First-principles data

r2SCAN+rVV10 predicts that an isolated Sn adatom at a close-packed step edge of Ir(100) has a nearest-neighbour distance to Ir at the foot of the step of 2.76 Å, a Bader charge at the step's foot of 0.69 e and a Hirshfeld local magnetic moment magnitude at the bottom of the step of 0.00 μB.